{"formula": "MnZn3P2O9", "sg": "C2/m", "xc": "r²SCAN", "largest spin moment on one atom [μB]": 4.600}
{"formula": "orthorhombic CsGd2Ag3Te5", "sg": "#63", "xc": "PBE+U", "largest spin moment on one atom [μB]": 6.890}